According to r²SCAN, Sc6SbSe5 in C2/m has a real dielectric function ε1(633 nm) of 0.04 and an absorptive part ε2 of the complex permittivity for 633 nm light of 2.9.
At the r²SCAN level, ScNi2B2C (scandium nickel borocarbide) in I4/mmm shows a free-carrier plasma energy without interband screening of 4.56 eV, an αs (opaque sample) of 46 %, a visible light transmission (VLT) through a 10 nm film of 27 % and a mean imaginary dielectric constant ε₂ due to interband transitions at wavelengths of 800 to 2500 nm of 19.